{"compound": "hydroxylated α-Al2O3(0001), with 15.3 bridging OH per nm²", "system": "surface O atom (bonded to 2 Al, and to Al of the adsorbate; accepting an H bond from O; 0.1 Å above the adsorbate-free surface's top heavy atom) beside the adsorbed product of the step O-AlEt2* + H2O2 → O-AlEt(OEt)* + H2O (earlier: AlEt3 monomer binds at O-H and loses Et as C2H6), coverage 0.73 per nm²", "method": "r²SCAN+rVV10", "remark": "the product may have lower forms", "shortest O–Al bond length [Å]": 1.80, "max. O-Al bond distance [Å]": 1.92, "surface–adsorbate O–Al bond length [Å]": 1.77, "H···acceptor distance of the hydrogen bond accepted from O [Å]": 2.23}